Calculations on TlNbOF4 (Ama2) with r2SCAN+rVV10 yield a formation energy of -2.97 eV per atom.

Calculations on Ti2NbAu (P42/mmc) with LDA yield a formation energy of -0.35 eV per atom.